CHCHCHCHC adsorbed on Mo(321) | rev-vdW-DF2 | shortest bond from adsorbate C to surface Mo: 2.06 Å | shortest bond from adsorbate H to surface Mo: 1.96 Å | longest C-C bond length within the adsorbate: 1.47 Å | longest C-H bond length within the adsorbate: 1.17 Å